According to PBEsol on HSE06 geometries, an Ag_Ga center in wurtzite gallium nitride (charge 0, spin 1, about Cs symmetry, nucleus: Ga with 4 N at 1.94 to 1.95 Å, 1.94 Å from the atom with the most spin, mean of 2 alike, the lower in axial coupling's size of 2 such) (remark: the isotropic part lacks core polarization) has a ⁶⁹Ga isotropic hyperfine coupling of -23.4 MHz and an anisotropic part (A∥ − a_iso)/2 of the ⁶⁹Ga hyperfine interaction of -0.72 MHz.
According to r²SCAN on HSE06 geometries, the (Ca_Ga + Fe_Ga) complex in beta-gallium oxide (charge -1, spin 5/2, on the Ga site with 6 O at a mean 2.00 Å and the Ga site with 6 O at a mean 2.00 Å, about C1 symmetry, nucleus: Ga with 4 O at 1.80 to 1.86 Å, 3.33 Å from the atom with the most spin) (remark: the isotropic part lacks core polarization; in a test radical the isotropic part was over 25% off the all-electron value) has a ⁶⁹Ga isotropic hyperfine coupling of 15.8 MHz and an anisotropic part (A∥ − a_iso)/2 of the ⁶⁹Ga hyperfine interaction of 1.26 MHz.